Simulation summary

r2SCAN+U run on tetragonal W2Fe2Sr3O12 [P-4, no. 81] finished: ρ_calc = 6.45 g/cm3
r2SCAN run on orthorhombic Pt2ScLa [Cmcm, no. 63] finished: ρ_calc = 11.15 g/cm3, formation energy with respect to competing phases = 40 meV/atom, atomisation energy per atom = 6.09 eV per atom, DOS at EF = 0.48 per eV per atom
r2SCAN run on monoclinic Sc2LiSbO6 [P21/c, no. 14] finished: ρ_calc = 4.73 g/cm3, formation energy with respect to competing phases = 46 meV/atom, atomisation energy per atom = 5.73 eV per atom
r2SCAN+rVV10 run on BaHgTe2 [Pnma] finished: ρ_calc = 6.67 g/cm3, formation energy with respect to competing phases = 11 meV/atom, atomisation energy per atom = 3.13 eV per atom
r2SCAN+rVV10 run on CuSe2Br6 [P-1] finished: ρ_calc = 4.43 g/cm3, formation energy with respect to competing phases = 23 meV/atom, atomisation energy per atom = 2.25 eV per atom
r2SCAN run on LiNdS2 [P4/mmm] finished: ρ_calc = 3.97 g/cm3, formation energy with respect to competing phases = 82 meV/atom
r2SCAN+rVV10 run on triclinic MoO3H3 [P-1, no. 2] finished: ρ_calc = 4.24 g/cm3, formation energy with respect to competing phases = 69 meV/atom, atomisation energy per atom = 4.39 eV per atom
r2SCAN run on cubic SnCe3 [Pm-3m, no. 221] finished: ρ_calc = 7.73 g/cm3, atomisation energy per atom = 4.32 eV per atom, DOS at EF = 1.44 per eV per atom
r2SCAN+U run on orthorhombic MgNi2B2O6 [Pnnm, no. 58] finished: ρ_calc = 4.28 g/cm3, formation energy with respect to competing phases = 18 meV/atom
r2SCAN+U+rVV10 run on spinel Rh2MgO4 [Fd-3m, no. 227] finished: ρ_calc = 6.31 g/cm3
r2SCAN+U run on Pb2Fe2O5 [P4mm] finished: ρ_calc = 7.83 g/cm3, formation energy with respect to competing phases = 103 meV/atom; vs experimental value: Pb2Fe2O5 (tetragonal): density 8180 kg/m³
r2SCAN+rVV10 run on tetragonal niobium oxide trifluoride (NbOF3) [I-4, no. 82] finished: ρ_calc = 4.11 g/cm3, atomisation energy per atom = 5.71 eV per atom
PBE run on LiBF4 [P3121] finished: ρ_calc = 1.88 g/cm3, formation energy with respect to competing phases = -85 meV/atom, atomisation energy per atom = 5.06 eV per atom; vs experimental value: density 1.967 g/cm³
r2SCAN run on orthorhombic Ni3La4O9 [Immm, no. 71] finished: ρ_calc = 7.09 g/cm3, formation energy with respect to competing phases = 53 meV/atom, atomisation energy per atom = 6.14 eV per atom
PBE run on orthorhombic potassium metaplumbate (K2PbO3) [Cmc21, no. 36] finished: ρ_calc = 4.74 g/cm3, formation energy with respect to competing phases = -39 meV/atom, atomisation energy per atom = 3.57 eV per atom
r2SCAN run on NdMg [Pm-3m] finished: ρ_calc = 4.74 g/cm3, formation energy with respect to competing phases = -18 meV/atom, DOS at EF = 1.07 per eV per atom